DFT results

- TaSrF<sub>7</sub> in P2<sub>1</sub>/m: r2SCAN ΔE<sub>f</sub> -3.83 eV per atom
- CdInCl3 in R3m: r2SCAN+rVV10 ΔE<sub>f</sub> -1.22 eV per atom